At the BLYP level, a tetragonal Nb2Co2In(1 0 1) slab in No. 127 (5.6 Å thick film) (remark: doubtful: it includes the strain energy of another functional's geometry) shows a surface energy σ of 1.44 J m-2.
At the DFT (PBEsol) level, a monoclinic In2Ga2P3As(0 1 0) slab in No. 8 (10.1 Å thick film) shows an electron affinity (EA) of 3.94 eV.
According to HSE06 hybrid DFT, a hexagonal Hf3IrAu2Al3(10-10) slab in No. 189 (17.3 Å thick film) has a work function Φ of 3.63 eV.
According to HSE06 hybrid DFT, zinc-blende MgSe in No. 216 has a V/N of 26.3 A^3/atom.
At the vdW-DF-C09 level, a D03 V3Al(1 1 0) slab (6.4 Å thick film) shows a DOS within ~0.2 eV of E_F of 1.171 states/eV per atom.
At the HISS level, rhombohedral BaCaBiBr in No. 166 shows a calculated VBM–CBM gap of 2.65 eV.
At the r2SCAN+D3(BJ) level, a sheet of NbWS2Se2 in C2/m (1 layer) shows an E_f of -0.87 eV per atom.
At the DFT-LDA level, a neutral F-site vacancy (v_F) in monoclinic ZrVO4F in No. 12 (supercell of 28 atoms) shows a net spin magnetisation per cell of 0.983 Bohr magnetons and a max. atomic spin moment m_s of 0.342 Bohr magnetons.